First-principles data

compound & space group & case & method & remark & result & measured \\
\hline
Nb$_{10}$SnPb & C2/m, no. 12 & - & HSEsol & - & DOS within ~0.4 eV of E$_F$ 0.611 states/eV per atom & - \\
A15 Nb$_3$Ge & Pm$\bar{3}$n, no. 223 & [110] axis strained uniaxially by +1.5% & DFT (r2SCAN) & doubtful: the cells may differ in a second way, such as a distortion that only some of them made, so their differences needn't come from the stated change & shortest bond length from Ge to its first coordination sphere 2.877 Å & - \\
Sn$_3$Pb$_3$Si$_2$ & P3m1, no. 156 & +1% biaxial strain in (0001), no Poisson relaxation & hybrid DFT (HSE06) & - & DOS within ~0.2 eV of E$_F$ 0.139 states/eV per atom; strain energy 2.121 meV per atom; mean biaxial stress (tension positive) 1.006 GPa & - \\
Cu2ScAlSe4 & I-42m & - & DFT (r2SCAN) & - & volume per atom 22.8 A^3/atom & - \\
ordered Ge$_{0.6}$Si$_{0.4}$ & R$\bar{3}$m, no. 166 & biaxial ε$_∥$ = +4.5%, (0001) plane & hybrid DFT (HSE06) & - & calculated bandgap energy 0.30 eV & Ge0.6Si0.4 (alloy, amorphous): optical gap 1.53 eV (film, hydrogenated (about 10 at.% H), E04 gap (absorption 10^4 cm-1), photothermal deflection spectroscopy) \\
NbFePt2 & P4/mmm & - & hybrid DFT (HSE06) & - & calculated bandgap energy 0.00 eV & - \\
ordered Sn$_{0.5}$Ge$_{0.5}$ & Imm2, no. 44 & [010], [100] shear strain component = +2.25% & mBJ & - & calculated bandgap energy 0.00 eV & - \\
Mo$_3$Au$_2$ & I4/mmm, no. 139 & - & DFT-PBEsol & - & lowest ω$_{opt}$(Γ) (< 0 if imaginary) 110.9 cm⁻¹ & - \\
Be$_2$HgZnTe$_4$ & Cm, no. 8 & - & DD-RSH-CAM & - & calculated E$_g$^dir 2.228 eV & - \\
monoclinic TaRbOI₂Br₂ & C2, No. 5 & - & MVS & doubtful & effective mass of electrons 1.36 m₀ & - \\
Ba2ZrPbO6 & I4/m & - & DFT-PBEsol & without LO-TO splitting & highest optical phonon frequency at Γ 720 cm⁻¹ & - \\
Nb2MoO8 & Cmm2 & - & TASK & doubtful & effective mass of electrons 1.60 m₀ & - \\
NiPt$_5$Fe$_2$ & I4/mmm, no. 139 & - & DFT-PBEsol & - & volume per atom 13.8 A^3/atom & - \\
Hf3TiC4 & Pmmm & - & hybrid DFT (HSE06) & doubtful: it includes the strain energy of another functional's geometry & enthalpy of formation -1.00 eV per atom & - \\
MnGa$_4$ & Im$\bar{3}$m, no. 229 & - & TPSS & doubtful: it includes the strain energy of another functional's geometry & enthalpy of formation -0.19 eV per atom & - \\
Zr$_2$GeSnO$_8$ & I$\bar{4}$, no. 82 & - & r2SCAN+rVV10 & - & volume per atom 10.9 A^3/atom & - \\